We ran r²SCAN on a Ga atom (bonded to 4 O; 2.50 Å from the defect) at interstitial H (charge +1; as a hydroxyl; nearest metals Zn at 2.3 Å, Ga at 2.5 Å, In at 2.6 Å, Zn at 2.8 Å and In at 2.9 Å) in underdense amorphous InGaZnO₄ of density 5.53 g/cm³ (remark: such values missed their lab check; a learned potential made the glass) and found that its C_Q(⁷¹Ga) is 7.1 MHz and its quadrupolar asymmetry is 0.69.